Calculated properties

| Crystal | Case | Theory | Remark | Lowest-formation-energy charge state with the Fermi level at the valence band edge of 4H-SiC [e] | Stable defect charge in the n-type limit (E_F = E_CBM) of 4H-SiC [e] |
|---|---|---|---|---|---|
| Si DB (three O back bonds) with the DB atom replaced by P near the interface of SiO2 on the (0001) and (000-1) faces of 4H-SiC | in a-SiO2 4.6 Å from interface 1, the Si-face 4H-SiC(0001)/a-SiO2 interface | HISS | one site in one model; shallow levels aren't counted | 1 | 0.00 |